Computed values

| Crystal | Symmetry | System | Method | Remark | Result |
|---|---|---|---|---|---|
| single ruthenium adatom on W(110) whose surface layer is a quarter Si | - | - | GGA-PBEsol | not checked against measurements; the added element's arrangement is assumed | lowest hopping diffusion barrier 1.130 eV; E_a for exchange with a surface atom 0.541 eV |
| M-phase (P21/c) Hf0.5Zr0.5O2 (-111) film with 5 layers of metal ions and vacuum on both sides | - | 5 H2O adsorbed on each side of the slab per 44 Å² cell, alternating Hf and Zr cation planes | r2SCAN+rVV10 | not checked against measurements; some molecules are loosely bound and turn easily; sensitive to the arrangement of H; the k-mesh can miss a band edge | ionization potential (IP) at the face with the higher vacuum level 5.94 eV; ionisation energy I measured to the lower of the slab's two vacuum levels 5.85 eV; electron affinity χ on the side with the higher vacuum level 1.60 eV; electron affinity E_ea of the termination with the lower vacuum energy 1.51 eV; computed E_g (counting any surface states) 4.34 eV |
| bixbyite indium sesquioxide | - | scandium atom occupying an indium lattice site (ScIn), charge +1, spin 1/2, on the In site with 6 O at a mean 2.19 Å, about C1 symmetry, nucleus: In with 6 O at 2.14 to 2.35 Å, 2.35 Å from the atom with the most spin, mean of 2 alike | HSE06 | the isotropic part lacks core polarization | ¹¹⁵In isotropic hyperfine constant -47.1 MHz; axial hyperfine parameter b for indium-115 (with A∥ = a + 2b) 1.13 MHz |
| Ruddlesden-Popper phase Sr3Ti2O7 with 4 Ba substituted for Sr in a cell of 2 formula units | - | lowest arrangement found, stress-free, space group I4/mmm, the ideal Ruddlesden-Popper cell's axes a ≤ b | LDA | not checked against measurements; functionals disagree on whether it's polar; includes local shifts around the defects | polarization P from ionic displacements and formal charges 0.0 μC/cm² |
| gaseous HfCl(OMe)3 | - | name: chlorotrimethoxohafnium | ωB97M-V//ωB97X-D3(BJ) | - | O 2p contribution to the hole orbital after ionisation without geometry relaxation 78 %; H 1s contribution to the hole orbital after ionisation without geometry relaxation 14 %; C 2p contribution to the hole orbital after ionisation without geometry relaxation 6 %; root-mean-square (RMS) radius of the orbital from which the electron is removed in vertical ionization 2.5 Å |
| F segregated at the Σ5 (310)[001] symmetric tilt grain boundary in bcc Mo | - | 1 solute atom per 0.78 nm² | r²SCAN | not checked against measurements | E(solute at its as-cleaved free-surface site) − E(solute on a substitutional site in bulk Mo) -5.71 eV |
| gas-phase reaction Ag(hfac)(py) → Ag(hfac) + pyridine | - | hfac: hexafluoroacetylacetonato, py: pyridine | ωB97M(2)//PBE0-D3(BJ) | not checked against measurements | bond dissociation energy at 298 K (as an enthalpy) 122.3 kJ mol⁻¹ |
| clean (111) surface of copper | - | O atom (bonded to 2 O) of intact adsorbed O3, at a coverage of 1.14/nm² | r2SCAN on r2SCAN+rVV10 geometries | at best metastable, as a reacted form is lower | O Bader charge (ground state) -0.02 e; Bader charge of O with the core hole (hole charge included) -0.05 e; ΔN_Bader of the adsorbate (core-hole state minus ground state, overestimates charge transfer) 0.83 |
| nickel monosilicide | Pnma | Ge randomly substituted for Si, 24% of Si sites, equivalent to 12.0 per 100 total lattice sites | GGA-PBEsol | - | D_calc 6.66 g/cm^3; (V − V_perfect)/V_perfect at equal number of lattice sites (uncertainty ≥ 0.5 pp) 2.6 % |
| a-C:H with 36 at.% H (modeled as C96H54) | - | reaction C=C + H2O → C(OH)-CH of one molecule with one C=C bond, at one 1.34 Å bond picked as typical, with the attacked C bonded to 1 H and 2 C, and the double bond's other C to 1 H and 2 C at angles of 119° and 121° to the bond | transition-state theory on r2SCAN+rVV10 | not checked against measurements; the glass is a bond-switching model; no tunnelling or back reaction | log10 of the attempt frequency in s⁻¹ at 25 °C, including the zero-point energy factor 14.4; log10(k/s⁻¹) at 400 °C, with the molecule already next to the bond -5.5; log10 of the reaction rate per bond in s⁻¹ at 400 °C, in equilibrium with the gas at 1 bar -13.8; log10 of the attempt frequency in s⁻¹ at 400 °C, including the zero-point energy factor 13.4; log10(k/s⁻¹) at 900 °C, with the molecule already next to the bond 2.2; log10 of the reaction rate per bond in s⁻¹ at 900 °C, in equilibrium with the gas at 1 bar -5.4 |
| reaction Ru(EtCp)2* + H* → Ru(EtCp)* + EtCpH* on Ru/Si-terminated CsCl-type RuSi(110) | - | EtCpH: 1-ethylcyclopentadiene | rev-vdW-DF2 | this method missed its lab check; the path may rise further; only an estimate, as no saddle converged | transition-state energy relative to the separately adsorbed reactants 0.48 eV |
| indium gallium oxide (amorphous, 3 In per 1 Ga) | - | In atom (bonded to 5 O; to 6 O without the defect; 2.56 Å from the defect) at interstitial H (charge -1; as a hydroxyl; nearest metals In at 2.6 Å, In at 2.6 Å, In at 2.6 Å, In at 2.8 Å and In at 3.1 Å) | r²SCAN | such values missed their lab check, which had only other elements; a learned potential made the glass; it may ionize in a larger cell; metals trap two of the electrons, and in HSE06 such forms are almost never as stable as charge +1; includes a lasting rearrangement of the glass | ¹¹⁵In quadrupole coupling C_Q (eQV_zz/h) -221 MHz; EFG tensor asymmetry 0.54 |